BaAg2MnS4 (I222), +2.25% shear strain between [001] and [100] by PBEsol+DMFT → theoretical E_gap 0.0 eV